With DFT-r2SCAN, we obtain for O-vacancy defect in low-density a-InGaZnO4 (5.24 g cm⁻³) (independent structural model 8 with 168 atoms) (remark: a learned potential made the glass; not checked against measurements) an activation energy for long-range migration out of the deepest trap site, charge +2 of 1.68 eV.

With DFT-HSE06, we obtain for H at an interstitial site in a-In2O3 (independent structural model 3 with 180 atoms) (remark: a learned potential made the glass; the activation energy is too high, to judge by measurements) an activation energy for long-range migration out of the deepest trap site, charge +1 of 1.41 eV.

With DFT-r2SCAN, we obtain for O vacancy in amorphous Ga–Zn–O with a cation ratio Ga:Zn of 1:1 (independent structural model 1 with 162 atoms) (remark: a learned potential made the glass; not checked against measurements) an activation energy for long-range migration out of the deepest trap site, charge +2 of 1.77 eV.

Calculations on O vacancy in amorphous Ga–Zn–O with a cation ratio Ga:Zn of 2:1 (independent structural model 6 with 168 atoms) with DD-PBE0 (remark: a learned potential made the glass; not checked against measurements; the highest saddle's energy is only estimated) yield an activation energy for long-range migration out of the deepest trap site, charge +2 of 1.34 eV.

Calculations on interstitial hydrogen in amorphous indium gallium zinc oxide (In:Ga:Zn = 1:1:4) (mean over samples) with DFT-r2SCAN (remark: a learned potential made the glass; the activation energy is too high, to judge by measurements) yield an activation energy for long-range migration out of the deepest trap site, charge +1 of 1.21 eV.

Calculations on interstitial H in amorphous In-Ga oxide (In:Ga = 1:2) (180-atom sample no. 3) with DD-PBE0 (remark: a learned potential made the glass; the activation energy is too high, to judge by measurements) yield an activation energy for long-range migration out of the deepest trap site, charge +1 of 1.17 eV.

Calculations on interstitial H in non-crystalline In-Ga oxide of metal ratio In:Ga = 2:1 (independent structural model 1 with 180 atoms) with DFT-HSE06 (remark: a learned potential made the glass; the activation energy is too high, to judge by measurements) yield an activation energy for long-range migration out of the deepest trap site, charge +1 of 1.33 eV.

Calculations on O vacancy in amorphous Ga–Zn–O with a cation ratio Ga:Zn of 1:2 (independent structural model 5 with 156 atoms) with HISS (remark: a learned potential made the glass; not checked against measurements) yield an activation energy for long-range migration out of the deepest trap site, charge +2 of 1.66 eV.

Calculations on interstitial H in amorphous In-Ga-Zn oxide (In:Ga:Zn = 3:1:1) (168-atom sample no. 3) with DFT-r2SCAN (remark: a learned potential made the glass; the activation energy is too high, to judge by measurements; corrected for the glass's own relaxation) yield an activation energy for long-range migration out of the deepest trap site, charge +1 of 1.25 eV.

Calculations on O vacancy in amorphous Ga–Zn–O with a cation ratio Ga:Zn of 1:5 (independent structural model 6 with 150 atoms) with DFT-r2SCAN (remark: a learned potential made the glass; not checked against measurements; corrected for the glass's own relaxation) yield an activation energy for long-range migration out of the deepest trap site, charge +2 of 1.22 eV.

With HISS, we obtain for interstitial H in non-crystalline In-Zn oxide of metal ratio In:Zn = 2:1 (independent structural model 3 with 168 atoms) (remark: a learned potential made the glass; the activation energy is too high, to judge by measurements) an activation energy for long-range migration out of the deepest trap site, charge +1 of 1.90 eV.

With HISS, we obtain for V_O defect in amorphous In-Ga-Zn oxide, In/Ga/Zn = 2/1/1 (independent structural model 7 with 171 atoms) (remark: a learned potential made the glass; not checked against measurements; the highest saddle's energy is only estimated; corrected for the glass's own relaxation) an activation energy for long-range migration out of the deepest trap site, charge +2 of 1.37 eV.

With HISS, we obtain for interstitial hydrogen in amorphous indium gallium zinc oxide (In:Ga:Zn = 3:1:2) (independent structural model 4 with 168 atoms) (remark: a learned potential made the glass; the activation energy is too high, to judge by measurements) an activation energy for long-range migration out of the deepest trap site, charge +1 of 1.27 eV.

Calculations on interstitial H in amorphous In-Ga-Zn oxide (In:Ga:Zn = 3:2:1) (174-atom sample no. 5) with DFT-r2SCAN (remark: a learned potential made the glass; the activation energy is too high, to judge by measurements) yield an activation energy for long-range migration out of the deepest trap site, charge +1 of 0.96 eV.

With DFT-HSE06, we obtain for V_O defect in amorphous In-Ga-Zn oxide, In/Ga/Zn = 1/3/2 (independent structural model 2 with 168 atoms) (remark: a learned potential made the glass; not checked against measurements) an activation energy for long-range migration out of the deepest trap site, charge +2 of 1.95 eV.

With HISS, we obtain for interstitial H in non-crystalline In-Zn oxide of metal ratio In:Zn = 1:2 (independent structural model 7 with 156 atoms) (remark: a learned potential made the glass; the activation energy is too high, to judge by measurements; a lower path may be missing) an activation energy for long-range migration out of the deepest trap site, charge +1 of 1.36 eV.